DFT results

SCAN run on Pt-Co-Ni compound PtCo2Ni (#156), Fe replacing Pt, doped with 25% iron finished: DOS within ~0.4 eV of E_F = 0.708 states/eV per atom, spin polarisation in the vicinity of the Fermi level = -59.50 %, total magnetization of the cell = 21.45 Bohr magnetons, max. atomic spin moment m_s = 3.086 Bohr magnetons
r²SCAN run on ordered In0.5Ga0.5S0.25Se0.75 (#156), P replacing S, sublattice concentration 1/4 (remark: doubtful: it includes the strain energy of another functional's geometry) finished: substitution energy E_sub = 1.48 eV
r²SCAN run on Hf-Ta-Zr-Fe compound HfTaZr2Fe8 (#156) finished: DOS within ~0.4 eV of E_F = 0.623 states/eV per atom, spin polarisation in the vicinity of the Fermi level = 2.00 %, max. atomic spin moment m_s = 2.413 Bohr magnetons
PBE run on Heusler MnNi2Ge (#225), (110) face, thickness t = 8.2 Å finished: DOS within ~0.2 eV of E_F = 0.663 states/eV per atom, spin polarisation in the vicinity of the Fermi level = -21.96 %, max. atomic spin moment m_s = 3.736 Bohr magnetons